DFT results

r2SCAN meta-GGA run on CuAu-ordered GaAlN2, pressurized to 8 GPa finished: hole eff. mass (directional harmonic avg.) = 0.567 m_e
r2SCAN meta-GGA run on In2Al2PSbAs2 [Pm, no. 6] (remark: doubtful) finished: hole eff. mass (directional harmonic avg.) = 0.180 m_e
vdW-DF2 run on Cs2K2NaLi3Te4 [Fmm2] finished: hole eff. mass (directional harmonic avg.) = 0.903 m_e, formation energy referenced to the P4mm phases of CsKNa2Te2 and CsKLi2Te2 = 8.417 meV per atom
DFT-LDA run on AsSe3S2F [P1, no. 1] finished: hole eff. mass (directional harmonic avg.) = 0.692 m_e